Formula & Symmetry & Theory & λ⟨ω²⟩ (r2SCAN) [meV²] & Logarithmic average phonon frequency ω_log in r2SCAN [meV] \\
\hline
AlAg2Li & Fm-3m & r2SCAN meta-GGA & 152 & 15.5 \\